DFT results

We ran scalar-relativistic CCSD(T) on an isolated system of one neutral hydrogen atom and one neutral scandium atom (lowest-lying state found, measured from the free-atom dissociation limit) (remark: not checked against measurements) and found that its pair interaction energy at an interatomic distance of 0.6 Å is 39.52 eV, its pair interaction energy at an interatomic distance of 0.7 Å is 23.52 eV, its pair interaction energy at an interatomic distance of 0.8 Å is 14.40 eV, its pair interaction energy at an interatomic distance of 0.9 Å is 8.781 eV, its pair interaction energy at an interatomic distance of 1 Å is 5.076 eV and its pair interaction energy at an interatomic distance of 1.1 Å is 2.523 eV.